Simulation summary

Ta8C5 in No. 166, neutral missing carbon atom (site 3 of 3), 26-atom cell, Ta-rich by PET-MAD-S 1.6 (machine-learned potential) → formation energy E_f -0.24 eV
luzonite-type In0.75Ga0.25As in No. 215 by r2SCAN → lattice constant a 5.998 angstrom, volumetric mass density 5.494 g/cm³, mean nearest-neighbour distance 2.544 angstrom, average nearest-neighbor distance around In (CN = 4) 2.635 angstrom